Simulation summary

formula, symmetry, case, theory, remark, result, lab value
Cd2HgTe3, I-4m2, "neutral Cd interstitial, 30 atoms/cell", DFT-PBEsol, -, calculated widest gap in the density of states around EF 0.468 eV; calculated E_gap (HOMO-LUMO) 0.468 eV, -
NiCu4, -, "(001) thin film, slab thickness ca. 11 Å, Miller indices {311} in the underlying cubic lattice, Ag substitution at the outermost Cu positions", DFT-PBE, -, calculated VBM–CBM gap 0.00 eV, -
CuFeSe2, P3m1, -, DFT-PBEsol, doubtful: it includes the strain energy of another functional's geometry, formation energy from the elements -0.03 eV atom⁻¹, -
Zr3N4, Fd-3m, "Al-on-Zr substitution (4-fold site), dopant: Al, 16.7%", revPBE, -, calculated widest gap in the density of states around EF 0.964 eV; calculated E_gap (HOMO-LUMO) 0.000 eV, "undoped Zr3N4 (cubic (c-Zr3N4), I-43d): band gap = 1.6 eV"
CuAu-I-type Ga2SbAs, -, -, CHGNet 0.3.0 (machine-learned potential), -, Debye temperature ΘD from the average sound velocity 143.8 K, -
Pd2CdHg3Al2, Pm, -, DFT (r2SCAN), doubtful: it includes the strain energy of another functional's geometry, formation energy from the elements -0.20 eV atom⁻¹, -
ZrMoN2, P-6m2, "neutral O interstitial defect, 32 atoms/cell", DFT-PBEsol, -, mean density of states in a window of roughly ±0.4 eV centred on EF 0.439 states/eV per atom, -
ZrHf3O8, Pmmm, "neutral O vacancy (site 4 of 4), 24-atom supercell, referenced to the pure elements", PW91, doubtful: it includes the strain energy of another functional's geometry, defect formation energy 6.80 eV, -
Mg, -, "(10-11) thin film, thickness ~11 Å, Cd replacing the outermost Mg atoms", PBE+D3(BJ), -, mean density of states in a window of roughly ±0.2 eV centred on EF 0.437 states/eV per atom, -
PbSn3O8, Cmmm, "(010) surface, 10.4 Å film", PBE+D3(BJ), -, calculated smallest direct gap 0.278 eV, -
BiSbSTe2, R3m, "2D sheet, number of layers: 2", HSE06@PBE, doubtful, electron affinity (EA) 4.17 eV, -
InN, F-43m, "Si substituting for In, 1 in 16", DFT-PBEsol, -, cell length a 4.931 angstrom; average distance from the dopant site to its 4 nearest neighbors 1.799 angstrom; ΔV_atom/V_atom -2.821 %, -
HfGe, P-3m1, "As-on-Ge substitution, dopant: As, 25%", DFT-PBEsol, -, mean density of states in a window of roughly ±0.4 eV centred on EF 0.691 states/eV per atom, -
NaNbO3, R3c, "Ta-on-Nb substitution, site fraction 1/8", DFT (r2SCAN), doubtful: it includes the strain energy of another functional's geometry, substitution energy E_sub -1.37 eV, -
EuSnN2, P3m1, -, PET-OMat-S (machine-learned potential), without LO-TO splitting, highest-frequency Γ mode without LO–TO splitting 577 1/cm, -
Ti3Sn, Cmcm, -, DFT-PBE, -, formation energy from the elements -0.30 eV atom⁻¹, -
(11-20) MnFe3 surface, P-6m2, 4.9-Å-thick slab, DFT-PBEsol, "doubtful: the cells may differ in a second way, such as a distortion that only some of them made, so their differences needn't come from the stated change", mean density of states in a window of roughly ±0.2 eV centred on EF 1.894 states/eV per atom, -
(110) TiNbC2 surface, P4/mmm, 8.8-Å-thick slab, DFT-PBEsol, -, mean density of states in a window of roughly ±0.2 eV centred on EF 0.247 states/eV per atom, -
InGaNAs, P3m1, -, DFT (LDA), -, mean density of states in a window of roughly ±0.2 eV centred on EF 0.110 states/eV per atom, -
MgGeNSb, P3m1, -, DFT-PBEsol, -, cell length a 3.789 angstrom; length of lattice vector c 6.586 angstrom, -
BiIr2NbS8, Pmn2_1, "2D sheet, number of layers: 2", hybrid DFT (HSE06), -, ionization energy 6.13 eV, -
(11-20) Ge5Si2C3 surface, R3m, 3.5-Å-thick slab, DFT (LDA), -, mean density of states in a window of roughly ±0.2 eV centred on EF 0.378 states/eV per atom, -
Pt4GeSi3, P2_1/m, -, DFT (LDA), doubtful: it includes the strain energy of another functional's geometry, formation energy from the elements -0.66 eV atom⁻¹, -
NiAs-type CrSb, P63/mmc, "(10-10) surface, 7.0 Å film", DFT-PBE, -, E_surf 0.91 J/m^2, -
ScAgP2S6, P-31c, "2D sheet, 1L", PBE+D3(BJ), -, ionization energy 6.08 eV, -
Ga2Al3P4As, Cm, "neutral Ga vacancy (site 1 of 2), 30-atom supercell, referenced to the pure elements", PET-OMat-S (machine-learned potential), -, defect formation energy 4.60 eV, -
Sn2PtS5Se, P3m1, "Fe substituting for Pt, 1 in 4", rev-vdW-DF2, -, largest single-site spin moment (m_max) 1.680 μB, -
GeSiO4, C2221, "N substituting for O (site 1 of 2), 1 in 16", PBE0@PBE, doubtful, calculated widest gap in the density of states around EF 3.764 eV, -
Cs12BiSb3, Pm-3m, -, PET-OMAD-S+D3(BJ) (machine-learned potential), -, formation energy from the elements -0.48 eV atom⁻¹, -
Cd6SSe5, R3, "neutral Se vacancy (site 2 of 3), 24-atom supercell, referenced to the pure elements", SevenNet-l3i5+D3(BJ) (machine-learned potential), -, defect formation energy 2.74 eV, -
(010) TaW2Mo surface, Cmm2, 4.5-Å-thick slab, DFT (r2SCAN), -, mean density of states in a window of roughly ±0.2 eV centred on EF 1.004 states/eV per atom, -
Al2GaF9, P-3m1, -, SevenNet-0 (machine-learned potential), -, Debye temperature ΘD from the average sound velocity 628.2 K, -